First-principles data

With r²SCAN, we obtain for CrCu₄Se₄ [I4̄2m] a density of electronic states at εF of 0.32 per eV per atom.

With r²SCAN, we obtain for Ce5Tl3 [I4/mcm] an avg. Bader charge (Ce) of 1.03 e and an avg. Bader charge (Tl) of -1.72 e.